Computed values

| Crystal | Space group | Case | Method | Remark | Result |
|---|---|---|---|---|---|
| reaction Ti(NH2)CpCl3* → Ti(HCl)Cp(NH)Cl2* on N/Ti-terminated TiN(100) | - | - | rev-vdW-DF2 | this method missed its lab check; no saddle, and the path may rise further; a reactant or product has no intact minimum | activation energy along the proposed path, from the adsorbed reactant 2.33 eV |
| amorphous Si₃N₄ surface with 4.3 NH₂ nm⁻² and 4.3 NH nm⁻² | - | full inhibitor layer of benzaldehyde (bound by benzaldehyde + H* → C7H7O*), 1.16 nm² cell, 4.3 molecules per nm² | r2SCAN+rVV10 | one patch of a glass that a learned potential made; the slab has a lower form; this layer may not form | slab highest occupied molecular orbital (HOMO) energy, E − E_vac -4.76 eV; vacuum-referenced conduction band minimum (CBM) of the slab -1.17 eV |
| gaseous PtO(OH)2 | - | name: dihydroxooxoplatinum | binary-encounter-Bethe (BEB) theory on Hartree-Fock orbitals with an ωB97M-V threshold | not checked against measurements; Hartree-Fock's electronic state may differ from DFT's | electron-impact ionization rate constant (Maxwellian EEDF, Te = 2 eV) 1.3e-16 m³/s; electron-impact ionization rate constant (Maxwellian EEDF, Te = 3 eV) 1.2e-15 m³/s; electron-impact ionization rate constant (Maxwellian EEDF, Te = 5 eV) 8.7e-15 m³/s; electron-impact ionization rate constant (Maxwellian EEDF, Te = 10 eV) 5.2e-14 m³/s |
| 3C-SiC | No. 216 | pair made of an O atom occupying a C lattice site and antisite C on the Si sublattice, in its lowest form at each charge | r2SCAN | not checked against measurements | (2+/+) level relative to the valence band maximum 0.88 eV; pressure coefficient of the energy separation from the VBM up to the (+2/+1) level 3 meV/GPa; pressure coefficient of EC − ε(+2/+1) -6 meV/GPa |
| interstitial O in amorphous InGaZnO4 of low density (4.75 g/cm³) | - | at a site where it rests at charge 0 as a peroxide ion, with O bonded to Ga at 1.84 Å, and O bonded to Zn at 1.90 Å, In at 2.18 Å, Fermi level at the conduction band minimum, against ½O2 | HSE06 | a learned potential made the glass; not checked against measurements, and a related check on crystals missed; one site in one model | E_f (q = 0) 0.71 eV; E_f (q = -2) -1.14 eV |
| isolated neutral Na–Cd atom pair | - | lowest electronic state found, relative to the separate atoms | scalar-relativistic ωB97M-V | not checked against measurements | E_int at R = 1.1 Å 62.17 eV; E_int at R = 1.2 Å 40.36 eV; E_int at R = 1.3 Å 26.71 eV; E_int at R = 1.4 Å 18.09 eV; E_int at R = 1.5 Å 12.57 eV; E_int at R = 1.6 Å 8.897 eV |
| diamond cubic Si | No. 227 | pair made of F at an interstitial site and a substitutional C dopant, charge -1, Cs but nearly C2v symmetry | r2SCAN | - | average C–Si bond length (2 bonds of the defect C, 64-site supercell, single k-point) 1.980 Å; length of the shortest F–Si bond at the defect center in a supercell of 64 lattice sites with single-k-point sampling 1.825 Å; total spin moment m_spin 0 Bohr magnetons |
| three-step thermal Ir ALD (Ir(acac)3 → NH₃ → H₂) on Ir(111) | - | doses: 10 Pa for 2 s then 100 Pa for 10 s then 100 Pa for 10 s, with 5 s purges, acac: acetylacetonate | a mean-field microkinetic model on rev-vdW-DF2 (worse than guessing on published processes) | this model missed its lab check; the model has no sink for the precursor's carbon, so any that stays limits growth; no growth of Ir; that may be false, as this functional puts deposition too far uphill | net Ir gain per ALD cycle at a substrate temperature of 100 °C 0.00 atoms/nm² |
| gaseous SiMe2Ph | - | name: dimethyl(phenyl)silicon | r2SCAN-D4//ωB97X-D3(BJ) | not checked against measurements | vertical ionization energy 6.86 eV; adiabatic ionization potential 5.98 eV; vertical electron affinity (VEA) 0.59 eV; electron affinity (adiabatic) 1.01 eV; VDE of the anion 1.53 eV |
| bare Mo(110) substrate | - | ordered monolayer of the sulfonic acid C4H10O3S (R-SO3H → RSO3* + ½ H2, R = butyl) | rev-vdW-DF2 | this kind of calculation missed its lab check | SAM packing density with the lowest energy per adsorbate (3.58 vs 4.09 vs 4.77) 4.09 molecules/nm² |
| polar o-phase (Pca21) HfO₂ (100) film with 2 layers of metal ions and vacuum on both sides | - | polar axis c, in-plane lattice relaxed, with areas as cut, bare | r2SCAN+rVV10 | not checked against measurements | relative energy of the parent bulk polymorph, referenced to bulk monoclinic P21/c 44.8 meV per cation |
| Al3Ta | I4/mmm | jump of one host Ta atom into a neighboring Ta vacancy, 3.84 Å jump with fractional vector 0, -1, 0, D022 structure | r2SCAN | not checked against measurements; another atom leaves its site on the way | activation barrier for the jump 7.81 eV |
| clean CoSi₂(111) with the surface stacking sequence Si/Co/Si | - | Cl atom (in Cl2W; bonded to W) of reacted WCl5 (split into Cl2W (on Co and Si), 2 × Cl (on Si) and Cl (on Co and Si)), coverage 0.91 per nm² | PBEsol ΔSCF on r2SCAN+rVV10 geometries | its lab check passed, but had no case like this; other products may be lower | Cl 2p3/2 core-level binding energy relative to EF (calibrated against one experimental peak) 198.09 eV |
| a-Ga₂O₃ | - | Ga atom (bonded to 5 O at 1.87 to 2.06 Å), defect-free, quenched sample 1 | LAK on r2SCAN geometries | such values missed their lab check; a learned potential made the glass | NQCC C_Q for Ga-71 -11.3 MHz |
| SrPt₃Al₂ | No. 191 | (10-11) top surface, current in that plane and perpendicular to [-12-10], single crystal with fully diffuse surfaces | PBEsol + a Boltzmann size-effect model | not checked against measurements; its bulk resistivity comes from a calculation that missed its lab check; the lattice has imaginary phonons at 295 K in one or more functionals | 295 K resistivity of a square nanowire, 5 nm × 5 nm cross-section 80.2 micro-ohm cm; 295 K resistivity of a square nanowire, 10 nm × 10 nm cross-section 48.9 micro-ohm cm; 295 K resistivity of a square nanowire, 20 nm × 20 nm cross-section 33.1 micro-ohm cm |
| tausonite (SrTiO₃) | - | N atom occupying an O lattice site, in the growth that favours it most, with chemical potentials relative to the elements of -1.03 eV for N and -4.1 eV for O | r2SCAN with HSE06 band edges | not checked against measurements | formation energy in the +3 charge state with the Fermi level at the valence band maximum -2.05 eV; formation energy in the +2 charge state with the Fermi level at the valence band maximum -0.96 eV; formation energy in the +1 charge state with the Fermi level at the valence band maximum 0.90 eV; formation energy in the 0 charge state with the Fermi level at the valence band maximum 2.21 eV; formation energy in the -1 charge state with the Fermi level at the valence band maximum 3.63 eV; midgap formation energy 1.97 eV |